DFT results

## reaction Ru(C2H5)Cp(CO)2* + O* → Ru(CH3CH)Cp(CO)2* + OH* on Ru(0001) precovered with 7.5 O per nm², 1.59 nm² cell
optB88-vdW//rev-vdW-DF2 results
remark: the same calculation in rev-vdW-DF2 missed its lab check on clean surfaces' barriers; an adsorbed state may be short-lived
activation barrier from the separately adsorbed reactants: 1.21 eV

## W(110) with a (2×1) array of threefold-coordinated O adatoms at a coverage of 0.5 ML, reaction H2 → H* + H* (on the surface's metal atoms), 1.13 nm² cell, gas at 10 Pa
transition-state theory on r²SCAN+rVV10 results
remark: this method missed its lab check on barriers; assumes that the H is carried off
log10 of the net rate per site in s⁻¹, ignoring competing reactions (150 °C): 3.2
log10 of the net rate per site in s⁻¹, ignoring competing reactions (250 °C): 3.3
log10 of the net rate per site in s⁻¹, ignoring competing reactions (350 °C): 3.4
log10 of the net rate per site in s⁻¹, ignoring competing reactions (450 °C): 3.5

## Si dangling bond bonded to two C atoms and one N atom near the interface between nitrided SiO2 and 4H-SiC(11-20), 0.6 Å into the 4H-SiC from interface 1, total charge 0, reaction: Si• + H2O → Si-OH + H
HISS + transition-state theory with a kT/h prefactor results
remark: one path at one site in one model; an end point may not be fully relaxed; more than one step, with one saddle converged; not checked against measurements
log10 of the zero-point-corrected forward rate per second (at 125 °C): 2.5
log10 of the zero-point-corrected forward rate per second (at 400 °C): 7.0
log10 of the zero-point-corrected reverse rate per second (at 125 °C): 0.0
log10 of the zero-point-corrected reverse rate per second (at 400 °C): 5.5

## reaction WOF4(g) + 5 SiH3N(CH3)2(g) → WSi2(s) + 5 CH3NCH2(g) + 2 SiF2(g) + SiO(g) + 10 H2(g)
optB88-vdW//rev-vdW-DF2 results
remark: this method missed its lab check, putting depositions too far uphill
electronic reaction energy: 7.78 eV
reaction free energy with each gas at 1 bar (200 °C): -0.84 eV
reaction free energy with each gas at 1 bar (300 °C): -2.37 eV
reaction free energy with each gas at 1 bar (400 °C): -3.90 eV